Computed values

Task: estimate the PET-OMAD-S (machine-learned potential) result for L12 AgCu3 (space group Pm-3m).
Answer: formation energy 0.08 eV per atom

Q: What does LDA give for trigonal RbLi2ScP2 (space group P-3m1)?
A: The formation energy is -0.90 eV per atom.

Task: estimate the HSE06 result for rhombohedral CsC2N2Br (space group R-3m).
Answer: formation energy 0.08 eV per atom

Q: What does optB88-vdW give for tetragonal RhIr2Mg3 (space group P4/mmm)?
A: The formation energy is -0.43 eV per atom.

Q: What does r2SCAN+SOC give for hexagonal LaZr3 (space group P-6m2)?
A: The formation energy is 0.12 eV per atom.

Task: estimate the optB88-vdW result for RuPt2Zn (space group P4/mmm).
Answer: formation energy -0.15 eV per atom

Q: What does r2SCAN+rVV10 give for CuCoP (space group F-43m)?
A: The formation energy is -0.16 eV per atom.

Q: What does PBEsol give for orthorhombic Cd3ZnSTe3 (space group Amm2)?
A: The formation energy is -0.39 eV per atom.

Task: estimate the LDA result for IrPdAl4 (space group C2/m) (remark: doubtful: it includes the strain energy of another functional's geometry).
Answer: formation energy -0.66 eV per atom

Task: estimate the LAK result for orthorhombic Zr3Nb3Ir2 (space group Pmm2) (remark: doubtful: it includes the strain energy of another functional's geometry).
Answer: formation energy -0.48 eV per atom

Task: estimate the N12 result for tetragonal AgGaGe5 (space group P4/mmm).
Answer: formation energy 0.17 eV per atom

Q: What does r2SCAN+rVV10 give for WVS3Se (space group P3m1)?
A: The formation energy is -0.96 eV per atom.

Task: estimate the BEEF-vdW result for hexagonal BaMg3Te4 (space group P63/mmc).
Answer: formation energy -1.00 eV per atom

Q: What does HSE06 give for tetragonal Zn3BN3 (space group P4/mmm)?
A: The formation energy is -0.04 eV per atom.

Task: estimate the WC result for tetragonal Rb2Li2OBr2 (space group I4/mmm) (remark: doubtful: it includes the strain energy of another functional's geometry).
Answer: formation energy -1.57 eV per atom

Q: What does optB88-vdW give for V6Mn4CoPd (space group I4/mmm) (remark: doubtful: it includes the strain energy of another functional's geometry)?
A: The formation energy is -0.10 eV per atom.

Task: estimate the PBEsol result for orthorhombic Mo2SnPb3 (space group Fmm2).
Answer: formation energy 0.27 eV per atom

Q: What does PBEsol give for trigonal Ta3NbTi2C6 (space group P3m1)?
A: The formation energy is -0.79 eV per atom.

Task: estimate the HSE06 result for rhombohedral CsRbSrSe2O8 (space group R3m).
Answer: formation energy -1.57 eV per atom

Q: What does RPA@r2SCAN give for cubic TiOsIn2 (space group F-43m)?
A: The formation energy is 0.10 eV per atom.

Task: estimate the r2SCAN result for trigonal Mo4Si2CN (space group P-3m1).
Answer: formation energy -0.12 eV per atom

Q: What does r2SCAN+SOC give for trigonal BaCaAg2As2 (space group P-3m1)?
A: The formation energy is -0.91 eV per atom.

Task: estimate the LDA result for cubic Pb2AlNbO6 (space group Fm-3m) (remark: doubtful: it includes the strain energy of another functional's geometry).
Answer: formation energy -2.49 eV per atom

Task: estimate the PBEsol result for rhombohedral Li2B2ZrO6 (space group R-3m).
Answer: formation energy -2.60 eV per atom